First-principles data

Compound & System & Functional & Remark & Result \\
\hline
a-Ta2O5 & reaction Ta-O + NH3 → Ta-NH2 + H-O of one molecule with one Ta-O bond, at one 2.04 Å bond picked for a low transition state, with the attacked Ta bonded to 6 O, and the leaving O to 2 Ta at an angle of 110° to the bond & r2SCAN+rVV10 & this method missed its lab check on reaction energies; a learned potential made the glass; other bonds change too; the search is unsure in glasses with a metal; the attacked bond doesn't fully break & reaction free energy (25 °C, 1 bar of each gas) 0.46 eV; reaction free energy (400 °C, 1 bar of each gas) 1.07 eV; reaction free energy (900 °C, 1 bar of each gas) 1.83 eV \\
OSG (SiCOH) with one methyl group per three Si atoms (modeled as Si30C10O55H30) & reaction Si-CH3 + HF → Si-F + CH4 of one molecule with one Si-CH3 bond, at one 1.83 Å bond picked as typical, with the attacked Si bonded to 3 O and 1 C, and the leaving C to 3 H and 1 Si at angles of 110°, 111° and 112° to the bond & r2SCAN+rVV10 & this method missed its lab check on reaction energies; the glass is a bond-switching model & reaction Gibbs energy including by-product desorption to the gas phase at 25 °C and 1 bar of each gas -1.49 eV; reaction Gibbs energy including by-product desorption to the gas phase at 400 °C and 1 bar of each gas -1.43 eV; reaction Gibbs energy including by-product desorption to the gas phase at 900 °C and 1 bar of each gas -1.32 eV \\